Computed values

B1WC run on monoclinic lanthanum tantalate, Nb on the Ta site (Nb(Ta)), site fraction 1/4 finished: calculated widest gap in the density of states around EF = 4.586 eV, calculated occupied-unoccupied gap = 4.586 eV
rev-vdW-DF2 run on Mn₂PtNi₉ intermetallic (Cmmm) finished: mean density of states in a window of roughly ±0.4 eV centred on EF = 1.344 states/eV per atom, spin polarization P close to the Fermi level = -17.26 %, largest local spin magnetic moment μ_spin = 3.244 μB
rev-vdW-DF2 run on Bi₂Sb₄SeTe₈ (Cm), 2D form, 1 monolayer finished: electron effective mass = 0.10 mₑ
HSE06 run on tantalum molybdenum nitride TaMoN (P4/nmm), Lu on the Ta site (Lu(Ta)), site fraction 1/8 finished: substitution energy E_sub = -0.80 eV